DFT results

With ωB97X-D3(BJ), we obtain for gaseous ScCl3(thf) (name: trichloro(tetrahydrofuran)scandium) a widest Cl–Sc–O angle of 103 °.